Simulation summary

With rev-vdW-DF2, we obtain for substitutional Pt at the Ta site 0.8 Å below the Si-terminated TaSi$_2$(10$\bar{1}$2) surface a nearest-neighbor Pt–Ta distance of 3.02 Å.